bare TiN(100) surface, N atom (bonded to N, and to Ti of the surface) of intact adsorbed N2, coverage 0.86 per nm²; PBEsol ΔSCF on r2SCAN+rVV10 geometries (remark: its lab check passed, but had no case like this); N 1s core-level binding energy (CLBE, Fermi-level reference, aligned to one measured peak): 400.20 eV; N 1s chemical shift referenced to the substrate's own N 1s line: 2.76 eV
Ir(111) slab with a p(2×2) array of O adatoms in threefold fcc positions (¼ monolayer), N atom (in C10H28N5Ta; bonded to 2 C and Ta; N-C 1.32 to 1.47 Å, N-Ta 2.23 Å) of reacted Ta(NMe2)5 (split into C10H28N5Ta (on Ir and O) and 2 × H (on Ir)), coverage 0.98 per nm²; r2SCAN ΔSCF on r2SCAN+rVV10 geometries (remark: its lab check passed, but had no case like this; other products may be lower); N 1s core-level binding energy (CLBE, Fermi-level reference, aligned to one measured peak): 397.49 eV
dehydrated amorphous SiO2 with strained, exposed Si sites and 1.4 free OH/nm², N atom (bonded to 2 H and N) of intact adsorbed N2H4, coverage 0.69 per nm²; PBEsol ΔSCF on r2SCAN+rVV10 geometries (remark: its lab check passed, but had no case like this; one small patch, and a learned potential made the glass; the surface is metastable, as it has a lower form); N 1s XPS peak position on a binding-energy scale zeroed at the adsorbate-free surface's vacuum level and calibrated with one measured line: 406.98 eV
clean, distorted cubic TaN(100) surface, surface N atom (bonded to 5 Ta; 0.6 Å below the surface's top heavy atom; one of 12 alike); PBEsol ΔSCF on r2SCAN+rVV10 geometries (remark: its lab check passed, but had no case like this; the thin slab distorts; the surface is metastable, as it has a lower form; the slab is probably too thin, so it may be 0.4 eV off); N 1s core-level binding energy (CLBE, Fermi-level reference, aligned to one measured peak): 397.58 eV; N 1s chemical shift referenced to the substrate's own N 1s line: -1.05 eV
uncovered (111) face of CoSi2 with a terminal silicon–cobalt–silicon trilayer, N atom (in N2; bonded to N) of reacted N2O (split into N2 (on Co) and O (on Si)), coverage 0.91 per nm²; PBEsol ΔSCF on r2SCAN+rVV10 geometries (remark: its lab check passed, but had no case like this; other products may be lower); N 1s core-level binding energy (CLBE, Fermi-level reference, aligned to one measured peak): 398.59 eV
beta-Si3N4 (0001) (clean surface), surface N atom (bonded to 2 Si, and to Al of the adsorbate; 0.4 Å below the adsorbate-free surface's top heavy atom; one of 3 alike) beside reacted AlMe2Cl (split into Al (on N), 2 × CH3 (on Si) and Cl (on Si)), coverage 0.67 per nm²; HSE06 ΔSCF on r2SCAN+rVV10 geometries (remark: its lab check passed, but had no case like this; the surface is metastable, as it has a lower form; other products may be lower); N 1s XPS peak position on a binding-energy scale zeroed at the adsorbate-free surface's vacuum level and calibrated with one measured line: 402.56 eV; N 1s chemical shift referenced to the substrate's own N 1s line: -0.10 eV
Mo(110), with half a layer of O in threefold hollows (2×1), N atom (bonded to N and C, and to 2 Mo of the surface) of intact adsorbed benzotriazole, coverage 0.89 per nm²; RPBE ΔSCF on r2SCAN+rVV10 geometries (remark: its lab check passed, but had no case like this); N 1s core-level binding energy (CLBE, Fermi-level reference, aligned to one measured peak): 399.64 eV
Ru(0001) with a quarter monolayer of atomic oxygen adsorbed at hcp hollows in a (2×2) arrangement, N atom (bonded to 2 N, and to 2 Ru of the surface) of intact adsorbed benzotriazole, coverage 0.99 per nm²; PBEsol ΔSCF on r2SCAN+rVV10 geometries (remark: its lab check passed, but had no case like this); N 1s core-level binding energy (CLBE, Fermi-level reference, aligned to one measured peak): 400.65 eV
(-111)-oriented monoclinic HfO2 after surface hydroxylation (2.3 × 10¹⁴ terminal and 2.3 × 10¹⁴ bridging OH groups/cm²), N atom (bonded to 2 H and C, and to Hf of the surface; donating an H bond to O) of intact adsorbed BuNH2, coverage 0.76 per nm²; r2SCAN ΔSCF on r2SCAN+rVV10 geometries (remark: its lab check passed, but had no case like this); N 1s XPS peak position on a binding-energy scale zeroed at the adsorbate-free surface's vacuum level and calibrated with one measured line: 404.56 eV
bare AlN(10-10) surface, surface N atom (bonded to 3 Al, and to C of the adsorbate; level with the adsorbate-free surface's top heavy atom) beside intact adsorbed C2H4, coverage 1.08 per nm²; HSE06 ΔSCF on r2SCAN+rVV10 geometries (remark: its lab check passed, but had no case like this); N 1s XPS peak position on a binding-energy scale zeroed at the adsorbate-free surface's vacuum level and calibrated with one measured line: 401.60 eV; N 1s chemical shift referenced to the substrate's own N 1s line: 0.47 eV
gaseous (diisopropylamino)silane (SiH3(NiPr2)), N atom (bonded to 2 C and Si), isolated molecule; HSE06 ΔSCF on r2SCAN+rVV10 geometries; N 1s XPS binding energy on the vacuum scale with single-line experimental calibration: 403.66 eV; ΔBE(N 1s) vs. gas-phase NH3 (reference N bonded to 3 H): -1.86 eV
bare W(110), N atom (bonded to 3 W of the surface) of reacted NF3 (split into N (on W) and 3 × F (on W)), coverage 0.88 per nm²; RPBE ΔSCF on r2SCAN+rVV10 geometries (remark: its lab check passed, but had no case like this; other products may be lower); N 1s core-level binding energy (CLBE, Fermi-level reference, aligned to one measured peak): 396.38 eV
Si(100)-2×1 surface saturated with H–Si–Si–OH dimers, all oriented the same way within a row, N atom (in a molecule with no bond to the surface; bonded to 2 H and C; accepting an H bond from O, donating an H bond to O) of intact adsorbed aniline, coverage 0.85 per nm²; PBEsol ΔSCF on r2SCAN+rVV10 geometries; N 1s XPS peak position on a binding-energy scale zeroed at the adsorbate-free surface's vacuum level and calibrated with one measured line: 404.36 eV
bare Si0.5Ge0.5(100), with buckled dimers (p(2×2)), N atom (in C4H12NSi; bonded to 2 C and Si, and to Si of the surface) of reacted SiMe2(NMe2)2 (split into C4H12NSi (on Ge and Si) and C2H6N (on Si)), coverage 0.82 per nm²; HSE06 ΔSCF on r2SCAN+rVV10 geometries (remark: its lab check passed, but had no case like this; one random arrangement of the alloy; other products may be lower); N 1s XPS peak position on a binding-energy scale zeroed at the adsorbate-free surface's vacuum level and calibrated with one measured line: 405.19 eV
bare, unpassivated (001) surface of the C54 polymorph of TiSi2, N atom (bonded to O and N, and to Si and Ti of the surface) of intact adsorbed N2O, coverage 0.64 per nm²; RPBE ΔSCF on r2SCAN+rVV10 geometries (remark: its lab check passed, but had no case like this; the thin slab distorts; the surface is metastable, as it has a lower form; at best metastable, as a reacted form is lower); N 1s core-level binding energy (CLBE, Fermi-level reference, aligned to one measured peak): 399.96 eV
bare m-ZrO2(-111) surface, N atom (bonded to 2 C and Hf, and to Zr of the surface; one of 2 alike) of intact adsorbed Hf(NMe2)4, coverage 0.75 per nm²; PBEsol ΔSCF on r2SCAN+rVV10 geometries (remark: its lab check passed, but had no case like this); N 1s XPS peak position on a binding-energy scale zeroed at the adsorbate-free surface's vacuum level and calibrated with one measured line: 402.83 eV
bare α-Al2O3 (0001) substrate, N atom (in C3H8N; bonded to 2 C, and to Al of the surface) of the adsorbed product of the step Hf(NEtMe)4 → Hf(NEtMe)3* + NEtMe*, coverage 0.73 per nm²; HSE06 ΔSCF on r2SCAN+rVV10 geometries (remark: its lab check passed, but had no case like this; the product may have lower forms); N 1s XPS peak position on a binding-energy scale zeroed at the adsorbate-free surface's vacuum level and calibrated with one measured line: 401.41 eV
bare a-InGaZnO4, N atom (bonded to 2 C and In, and to In of the surface) of intact adsorbed In(NMe2)3, coverage 0.86 per nm²; HSE06 ΔSCF on r2SCAN+rVV10 geometries (remark: its lab check passed, but had no case like this; one small patch, and a learned potential made the glass); N 1s XPS peak position on a binding-energy scale zeroed at the adsorbate-free surface's vacuum level and calibrated with one measured line: 404.24 eV
amorphous HfO2 sandwiched between TiN(111) electrodes with 5.2 additional O atoms/nm², N atom (bonded to 6 Ti at 2.12 to 2.16 Å; 3.6 Å into the electrode from the electrode's outer plane) in a stack; PBEsol ΔSCF on r2SCAN geometries (remark: atoms' shifts narrowly missed their lab check; one small model of the interface; the stack has a lower, rebuilt form); N 1s core-electron binding energy (CEBE) from the Fermi level, with one-line calibration to experiment: 397.32 eV; ΔE_B(N 1s) relative to the mean line inside the electrode: 0.00 eV; initial-state ΔBE(N 1s) vs. mean line in the electrode interior: 0.00 eV; final-state component of the N 1s CLS (vs. mean line in the electrode interior): 0.00 eV
uncovered (111) face of rhodium, N atom (bonded to 2 C and Sn; one of 2 alike) of intact adsorbed Sn(NMe2)4, coverage 1.01 per nm²; r2SCAN ΔSCF on r2SCAN+rVV10 geometries (remark: its lab check passed, but had no case like this; partly dissociated, with a bond stretched by over 18%; at best metastable, as a reacted form is lower); N 1s core-level binding energy (CLBE, Fermi-level reference, aligned to one measured peak): 397.16 eV
hydroxylated (001) surface of anatase TiO2 with 4.7 terminal OH groups per nm², N atom (in C6H19N2Si, which has no bond to the surface; bonded to H, 2 C and Si; donating an H bond to O) of reacted SiMe2(NMe2)2 (turned into C6H19N2Si (with H from the slab, with no bond to the surface)), coverage 0.78 per nm²; HSE06 ΔSCF on r2SCAN+rVV10 geometries (remark: its lab check passed, but had no case like this; the real surface's full reconstruction is left out; other products may be lower); N 1s XPS peak position on a binding-energy scale zeroed at the adsorbate-free surface's vacuum level and calibrated with one measured line: 406.43 eV